Calculated properties

## orthorhombic NbTaLu2O8 (space group Immm, orthorhombic), +2.4% uniaxial strain along [001], other dimensions held
PBEsol results
remark: doubtful
electron effective mass m*: 0.99 mₑ

## orthorhombic Al3B5N8 (space group Pmm2, orthorhombic), at 1.5 GPa
rev-vdW-DF2 results
electron effective mass m*: 0.75 mₑ

## RbKNb2O6 (space group P4/mmm), -1.6% uniaxial strain along [001]
PBEsol results
electron effective mass m*: 0.38 mₑ

## tetragonal Al2BiLaO6 (space group P4/mmm, tetragonal)
PBEsol results
electron effective mass m*: 0.40 mₑ

## monoclinic ordered In0.5Al0.5Sb (space group Cm, monoclinic), +2% uniaxial strain along [001], other dimensions held
PBEsol results
electron effective mass m*: 0.03 mₑ

## 3R-WS2 (space group R3m), +1% uniaxial strain along [0001]
PBE+D3(BJ) results
electron effective mass m*: 0.53 mₑ

## CsTlTiF6 (space group P3m1), -1% uniaxial strain along [11-20]
PBE results
remark: doubtful
electron effective mass m*: 7.29 mₑ

## alpha-lithium metaaluminate
r²SCAN+D3(BJ) results
electron effective mass m*: 0.52 mₑ

## hexagonal VInC2 (space group P6_3mc, hexagonal)
PBE results
electron effective mass m*: 0.91 mₑ

## Sr2CaHf2O7 (space group I4mm), at 1.5 GPa
r2SCAN results
electron effective mass m*: 0.52 mₑ

## rhombohedral rubidium germanium triiodide (space group R3m, rhombohedral), +1.5% biaxial strain in the (10-10) plane
PBEsol results
remark: doubtful: the k-mesh, or the interpolation on it, may be too coarse
electron effective mass m*: 0.13 mₑ

## cubic cesium titanium(IV) chloride (space group Fm-3m, cubic), at 6 GPa
PW91 results
electron effective mass m*: 1.99 mₑ

## V3GeTe5Se (space group Fmm2), +1.5% shear strain between [010] and [001]
PBE results
electron effective mass m*: 0.50 mₑ

## rock-salt LiCl (space group Fm-3m), at 3 GPa
LDA results
electron effective mass m*: 0.40 mₑ

## orthorhombic ordered Hf0.75Zr0.25O2 (space group Pmm2, orthorhombic)
PBEsol results
electron effective mass m*: 0.94 mₑ

## tetragonal ordered Ge0.2Si0.8C (space group I-4m2, tetragonal), +0.8% biaxial strain in the (001) plane
GFN1-xTB (tight binding) results
electron effective mass m*: 0.42 mₑ

## orthorhombic AlGa5P3As3 (space group Pmm2, orthorhombic), +2% uniaxial strain along [001]
PBEsol results
remark: doubtful
electron effective mass m*: 0.16 mₑ

## monoclinic hafnium dioxide, at 7.5 GPa
revPBE results
electron effective mass m*: 1.30 mₑ

## cubic cesium tin tribromide
PBE results
electron effective mass m*: 0.14 mₑ

## orthorhombic perovskite magnesium metagermanate, -0.5% biaxial strain in the (001) plane
LAK results
electron effective mass m*: 0.40 mₑ

## orthorhombic Ta2LiCsO6 (space group Pmm2, orthorhombic)
r2SCAN results
remark: doubtful
electron effective mass m*: 0.66 mₑ

## Al3P2As (space group Imm2)
PBEsol results
remark: doubtful
electron effective mass m*: 0.31 mₑ

## monoclinic ordered MoS1.25Se0.75 (space group Cm, monoclinic), -2.4% biaxial strain in the (100) plane
vdW-DF2 results
remark: doubtful
electron effective mass m*: 0.77 mₑ

## trigonal PtK2C2 (space group P-3m1, trigonal)
SCAN results
electron effective mass m*: 0.22 mₑ